Calculated properties

HSE06 gives interstitial H near the interface of amorphous La2O3 on amorphous SiO2 (5.3 Å into the amorphous La2O3 from interface 2, bonded to 1 O at charge +1, bonded to 3 La at charge -1) (remark: one site in one model; a metastable level; the H stays a proton, with its electrons on the stack's own atoms; not converged with the cell's size; this method missed its lab check) a (+1/0) charge transition level above the VBM of amorphous La2O3 of 4.15 eV, an EC − Et (+1/0, a-La2O3) of 0.58 eV, a (+1/0) charge transition level above the VBM of amorphous SiO2 of 6.22 eV, an EC − Et (+1/0, a-SiO2) of 1.26 eV, a (0/-1) charge transition level above the VBM of amorphous La2O3 of 2.37 eV and an EC − Et (0/-1, a-La2O3) of 2.36 eV.